## (10-14) surface of NiCl2 with one extra NiCl2 unit, added Ni atom (originally bonded to 4 Cl) carrying 2 Br (the surface has 2 Cl fewer), 1.44 nm² cell
r2SCAN+rVV10 results
Bader charge of the Ni atom: 0.99 e
total Bader charge of the ligands: -0.92 e
outward displacement of the Ni atom: 0.36 Å
length of the Ni atom's shortest bond to the surface: 2.18 Å
number of the Ni atom's remaining bonds to the surface: 2

## hydroxylated (0001) slab of hexagonal La2O3 bearing 10.0 OH per square nanometer of surface, reaction OH* + H2S → SH* + H2O (surface group's replacement), 1.20 nm² cell
ωB97M-V//r2SCAN+rVV10 results
remark: not checked against measurements; the product isn't quite the equation's
reaction energy (from the separated reactants to the separated products): -0.32 eV
reaction energy (from the separated reactants to the adsorbed products, before desorption): -0.57 eV
desorption energy of the gaseous product: 0.24 eV

## amorphous In-Ga-Zn oxide (In:Ga:Zn = 5:1:6), O atom (bonded to 3 In and 1 Zn; 2.92 Å from the defect) at an O vacancy holding one H (charge +1; as H on metal; the missing O was bonded to 3 In and 1 Zn; nearest metals Zn at 2.0 Å, In at 2.3 Å, In at 2.4 Å, In at 2.8 Å and In at 2.8 Å)
HSE06 on r2SCAN geometries results
remark: such values missed their lab check; a learned potential made the glass
quadrupole coupling C_Q of ¹⁷O: -2.51 MHz

## ordered Ga0.125Al0.875N [Cm, No. 8], Bi dopant on an Al site, chemically ordered alloy, 4b site, 4 N neighbors, mean bond length 1.89 Å
HSE06 hybrid DFT results
remark: spin-orbit coupling matters here, and is left out; a charge may not be stable; the host's gap may be too narrow
transition level above valence band (0/-1): 4.71 eV
transition level below conduction band (0/-1): 0.52 eV
transition level above valence band (-1/-2): 4.90 eV
transition level below conduction band (-1/-2): 0.33 eV

## SiH3N(CH3)2* → N(CH3)2* + SiH3* on Nb-precovered, Si-terminated NbSi2(10-12) (16.9 Nb/nm²), 1.53 nm² cell
rev-vdW-DF2 results
remark: this method missed its lab check on clean surfaces' barriers; the surface itself rearranges; the layer rearranges into a lower form than its reference; an adsorbed state may be short-lived; it may split as it lands; counts from the reactant's rearranged layer; the layer is metastable; only an estimate, as no saddle converged
activation barrier from the adsorbed reactant: 0.11 eV

## Zn* on Mo(110) with 14.3 pre-adsorbed Zn* per nm², 1.75 nm² cell
RPBE//rev-vdW-DF2 results
remark: the same calculation in rev-vdW-DF2 missed its lab check on clean surfaces; the clean surface's cell may differ in width
change in adsorption energy from the clean surface (positive if weaker): 0.83 eV

## protonolysis reaction Ta(CH3)3Cl2 + CH3C(O)OH → Ta(CH3C(O)O)(CH3)2Cl2 + CH4 in the gas phase
ωB97M-V//ωB97X-D3(BJ) results
remark: this method missed its lab check on transition metals' reaction enthalpies
reaction enthalpy at 298 K: -157.7 kJ/mol
Gibbs energy of reaction at 100 °C and 1 bar: -146.4 kJ/mol
Gibbs energy of reaction at 200 °C and 1 bar: -143.2 kJ/mol
Gibbs energy of reaction at 300 °C and 1 bar: -139.9 kJ/mol
Gibbs energy of reaction at 400 °C and 1 bar: -136.5 kJ/mol

## (0001) surface of β-Si3N4 with 6.0 NH2 nm⁻² and 6.0 NH nm⁻², etch step (*N)2SiF2 + HF(g) → (*N)SiF3 + *NH (HF breaking the Si-N back bond; once the site has reacted with 1 HF; the site also has a dative bond to *NH2), 1.50 nm² cell
ωB97M-V//r2SCAN+rVV10 results
remark: not checked against measurements
adsorption energy before reaction (negative if bound): -0.75 eV
reaction energy (from the separated reactants to the product): -0.96 eV

## aluminum nitride AlN, gallium-on-aluminum substitution next to a sulfur-on-nitrogen substitution (Ga_Al–S_N), charge 0, spin 1/2, about Cs symmetry, nucleus: S with 3 Al at 2.21 to 2.25 Å and 1 Ga at 2.36 Å, part of the defect, 2.36 Å from the atom with the most spin
HSE06 hybrid DFT results
remark: the isotropic part lacks core polarization
principal ³³S hyperfine value (smallest in size): -1.52 MHz
principal ³³S hyperfine value (middle in size): -1.58 MHz
principal ³³S hyperfine value (largest in size): -1.98 MHz

## phosphorus outdiffusion at silicon-terminated tetragonal WSi2(112), 1.2 P atoms/nm², from its most stable site up to 2.15 Å deep to that on the surface
RPBE on rescaled rev-vdW-DF2 geometries results
remark: not checked against measurements; a host atom moved far off its site; metastable, as a structure with a displaced host atom lies over 1 eV lower; the saddle leads to a state with a displaced host atom; not the effective barrier, as the route passes a lower minimum that would trap the atom
energy of the saddle point relative to the starting site (without zero-point energy): 0.16 eV

## amorphous La2Si2O7, reaction La-O + CH3OH → La-OCH3 + H-O of one molecule with one La-O bond, at one 2.51 Å bond picked as typical, with the attacked La bonded to 7 O, and the leaving O to 1 Si and 2 La at angles of 97° and 136° to the bond
rev-vdW-DF2 on r2SCAN+rVV10 geometries results
remark: the same calculation in r2SCAN+rVV10 missed its lab check on reaction energies; a learned potential made the glass; other bonds change too; the search is unsure in glasses with a metal; the molecule falls apart with no barrier
reaction energy (from the free gas and the empty glass, negative if favourable): 1.35 eV

## Mn diffusion along the coincidence interface of Cu(111) with bcc Ta(110), matched at 14:10 surface cells, rotated by 10.2°, Ta strained by 3.1% and -2.7%
r2SCAN meta-GGA results
remark: this method missed its lab check; an idealized interface; may depend on the cell's width
activation energy including any defect formation (along [-101]): 1.65 eV
activation energy including any defect formation (along [1-21]): 1.65 eV
activation energy in the easiest direction minus the bulk's: -0.24 eV
activation energy in the easiest direction minus the bulk's, plus the segregation energy: -0.34 eV